DFT results

| Compound | Space group | Theory | DOS within ~0.2 eV of E_F [states/eV per atom] | Spin polarisation near the Fermi level [%] | Maximum local spin moment [μ_B] |
|---|---|---|---|---|---|
| NbVO4 | Cmmm | WC | 0.658 | 92.43 | 1.390 |